Calculated properties

amorphous InGaZnO4 (cooled at 270 K/ps), Zn atom (bonded to 4 O; 3.79 Å from the defect) at interstitial H (charge -1; as a hydroxyl; nearest metals Ga at 2.6 Å, Zn at 2.6 Å, Ga at 2.7 Å, Zn at 2.7 Å and In at 3.0 Å) / r²SCAN (remark: not checked against measurements; a learned potential made the glass; it may ionize in a larger cell; metals trap two of the electrons, and in HSE06 such forms are almost never as stable as charge +1; includes a lasting rearrangement of the glass; without the cell's charged background, about 0.2 eV higher per unit of positive charge; with the core hole its sign may differ) / Zn 1s XPS binding energy shift (initial-state approximation) referenced to the mean of all Zn sites in the defect-free film: 0.27 eV / initial-state Zn 1s core-level binding energy shift relative to the same atom in the defect-free structure: -0.23 eV
amorphous In-Ga-Zn-O (In:Ga:Zn = 1:1:4), Zn atom (bonded to 4 O; 3.32 Å from the defect) at an O vacancy holding two H (charge +2; as one H on metal and a hydroxyl; the missing O was bonded to 4 Zn; nearest metals Zn at 2.0 Å, Zn at 2.3 Å, Zn at 2.3 Å, Zn at 2.3 Å and Zn at 3.5 Å) / r²SCAN (remark: not checked against measurements; a learned potential made the glass; without the cell's charged background, about 0.2 eV higher per unit of positive charge; with the core hole its sign may differ) / Zn 1s XPS binding energy shift (initial-state approximation) referenced to the mean of all Zn sites in the defect-free film: -0.19 eV / initial-state Zn 1s core-level binding energy shift relative to the same atom in the defect-free structure: -0.07 eV
amorphous In-Ga-Zn-O (In:Ga:Zn = 1:1:2), Zn atom (bonded to 4 O; 3.59 Å from the defect) at an O vacancy (charge 0; the missing O was bonded to 1 In and 3 Zn; nearest metals In at 1.6 Å, Zn at 1.8 Å, Zn at 2.3 Å, Zn at 2.4 Å and Ga at 3.6 Å) / r²SCAN (remark: not checked against measurements; a learned potential made the glass; with the core hole its sign may differ) / Zn 1s XPS binding energy shift (initial-state approximation) referenced to the mean of all Zn sites in the defect-free film: 0.34 eV / initial-state Zn 1s core-level binding energy shift relative to the same atom in the defect-free structure: 0.10 eV
amorphous In-Ga-Zn-O (In:Ga:Zn = 1:3:6), Zn atom (bonded to 4 O; 3.86 Å from the defect) at an O vacancy holding two H (charge 0; as two H on metals; the missing O was bonded to 1 Ga and 3 Zn; nearest metals Zn at 2.0 Å, Zn at 2.1 Å, Ga at 2.6 Å, Zn at 2.8 Å and Zn at 3.3 Å) / r²SCAN (remark: not checked against measurements; a learned potential made the glass; with the core hole its sign may differ) / Zn 1s XPS binding energy shift (initial-state approximation) referenced to the mean of all Zn sites in the defect-free film: -0.03 eV / initial-state Zn 1s core-level binding energy shift relative to the same atom in the defect-free structure: 0.03 eV
amorphous Ga-Zn oxide (Ga:Zn = 1:1), Zn atom (bonded to 4 O; 3.69 Å from the defect) at an O vacancy holding one H (charge +1; as H on metal; the missing O was bonded to 3 Ga; nearest metals Ga at 1.7 Å, Ga at 2.0 Å, Ga at 2.7 Å, Zn at 3.2 Å and Zn at 3.2 Å) / r²SCAN (remark: not checked against measurements; a learned potential made the glass; without the cell's charged background, about 0.2 eV higher per unit of positive charge; with the core hole its sign may differ) / Zn 1s XPS binding energy shift (initial-state approximation) referenced to the mean of all Zn sites in the defect-free film: -0.09 eV / initial-state Zn 1s core-level binding energy shift relative to the same atom in the defect-free structure: -0.17 eV
amorphous In-Ga-Zn-O (In:Ga:Zn = 5:1:6), Zn atom (bonded to 4 O; to 5 O without the defect; 3.75 Å from the defect) at interstitial H (charge -1; as a hydroxyl; nearest metals Zn at 2.4 Å, In at 2.6 Å, In at 2.8 Å, In at 2.9 Å and In at 3.1 Å) / r²SCAN (remark: not checked against measurements; a learned potential made the glass; metals trap two of the electrons, and in HSE06 such forms are almost never as stable as charge +1; includes a lasting rearrangement of the glass; without the cell's charged background, about 0.2 eV higher per unit of positive charge; with the core hole its sign may differ) / Zn 1s XPS binding energy shift (initial-state approximation) referenced to the mean of all Zn sites in the defect-free film: 0.57 eV / initial-state Zn 1s core-level binding energy shift relative to the same atom in the defect-free structure: 0.27 eV